crystal & space group & theory & remark & result \\
\hline
KAlS$_2$O$_8$ & R-3 & r²SCAN & - & net magnetic moment 0.00 μB/atom \\
InAlSiO4 & Pna21 & r2SCANh & - & calculated band gap 3.14 eV \\
Ba2ZnAs2 & Ibam & r2SCAN+rVV10 & - & calculated Kane energy of the transition across the least direct gap 1.02 eV \\
Mg$_2$CaGe$_2$ & I4/mmm & r²SCAN & - & density 3.51 g/cm³; energy above competing phases 44 meV/atom; cohesive energy 3.13 eV/atom; states at Fermi level 0.28 per eV per atom \\
Cs3Hg2F7 & I4/mmm & r²SCAN & - & electronic permittivity by r2SCAN 2.74 \\
Bi$_6$BaCs & R-3m & r²SCAN & - & net magnetic moment 0.00 μB/atom \\
Ba2SrI6 & I4/mmm & r2SCAN+rVV10 & without LO-TO splitting & highest zone-center phonon frequency 118 cm-1 \\
CuBa$_2$AsF$_2$ & R3m & r²SCAN & - & volume 22.5 Å³/atom \\